Task: estimate the r²SCAN result for PdRh (R-3m).
Answer: formation energy from the elements 0.04 eV atom⁻¹

Task: estimate the r²SCAN result for Y6Co2Pd (Immm).
Answer: formation energy from the elements -0.22 eV atom⁻¹

Q: What does r²SCAN give for Rb3Na2GaF9 (P-3m1)?
A: The formation energy from the elements is -2.83 eV atom⁻¹.

Q: What does r2SCAN+rVV10 give for C7H3BrFNO3 (P21)?
A: The formation energy from the elements is -0.22 eV atom⁻¹.

Task: estimate the r2SCAN+rVV10 result for Bi5Au4Mg (C2/m).
Answer: formation energy from the elements -0.04 eV atom⁻¹

Q: What does r²SCAN give for Al2Cu5Ca (Immm)?
A: The formation energy from the elements is -0.09 eV atom⁻¹.

Task: estimate the r²SCAN result for ZnIr2Ni (Cm).
Answer: formation energy from the elements -0.09 eV atom⁻¹

Task: estimate the r²SCAN result for Cu2Pd3Si (Cmmm).
Answer: formation energy from the elements -0.35 eV atom⁻¹

Task: estimate the r²SCAN result for Bi2CaO4 (Imma).
Answer: formation energy from the elements -1.76 eV atom⁻¹

Q: What does r2SCAN+rVV10 give for BiRbCl4 (C2/c)?
A: The formation energy from the elements is -1.59 eV atom⁻¹.

Q: What does r2SCAN+U give for HgCu2SrBa3Tl2O10 (I4mm)?
A: The formation energy from the elements is -1.77 eV atom⁻¹.

Q: What does r²SCAN give for AuY3C2 (P63/mmc)?
A: The formation energy from the elements is -0.55 eV atom⁻¹.

Q: What does r²SCAN give for RhCdAgF6 (P42nm)?
A: The formation energy from the elements is -1.88 eV atom⁻¹.

Task: estimate the r²SCAN result for Y2AgIn (P4/mmm).
Answer: formation energy from the elements -0.48 eV atom⁻¹

Task: estimate the r²SCAN result for AlPt5Cr2 (Pbam).
Answer: formation energy from the elements -0.59 eV atom⁻¹

Q: What does r²SCAN give for Pt14CoV (P4/mmm)?
A: The formation energy from the elements is -0.18 eV atom⁻¹.

Q: What does r²SCAN give for Pt4Mg7La3 (C2/m)?
A: The formation energy from the elements is -0.77 eV atom⁻¹.

Task: estimate the r²SCAN result for SrLa3Ga2 (Pmc21).
Answer: formation energy from the elements -0.45 eV atom⁻¹

Q: What does r²SCAN give for Sc5IrPt2In2 (P4/mbm)?
A: The formation energy from the elements is -0.92 eV atom⁻¹.

Q: What does r²SCAN give for TiPt2Au (P4/mmm)?
A: The formation energy from the elements is -0.69 eV atom⁻¹.

Q: What does r²SCAN give for Zn2Cd2KP3 (R-3m)?
A: The formation energy from the elements is -0.30 eV atom⁻¹.

Task: estimate the r²SCAN result for NpBa2Li2S5 (C2/m).
Answer: formation energy from the elements -2.06 eV atom⁻¹

Q: What does r2SCAN+rVV10 give for C4H3KO4 (Pbcm)?
A: The formation energy from the elements is -0.92 eV atom⁻¹.

Q: What does r²SCAN give for MgAgAs-type PdHoSb?
A: The formation energy from the elements is -1.26 eV atom⁻¹.

Task: estimate the r2SCAN+rVV10 result for Ba6Sb2NSe (P21/c).
Answer: formation energy from the elements -1.28 eV atom⁻¹

Task: estimate the r²SCAN result for Sr2LaGa11O20 (Cm).
Answer: formation energy from the elements -2.37 eV atom⁻¹

Q: What does r²SCAN give for In8Sr3 (Immm)?
A: The formation energy from the elements is -0.49 eV atom⁻¹.

Task: estimate the r2SCAN+rVV10 result for UY2Rb2S6 (C2/m).
Answer: formation energy from the elements -2.07 eV atom⁻¹

Task: estimate the r²SCAN result for CuNb3 (P4/nmm).
Answer: formation energy from the elements 0.03 eV atom⁻¹

Task: estimate the r²SCAN result for Hf3Ru4Ga (R-3m).
Answer: formation energy from the elements -0.77 eV atom⁻¹

Q: What does r2SCAN+U give for UNa3I2Cl6 (C2/m)?
A: The formation energy from the elements is -1.74 eV atom⁻¹.

Task: estimate the r²SCAN result for Pd4Mg3Y (P4/mmm).
Answer: formation energy from the elements -0.74 eV atom⁻¹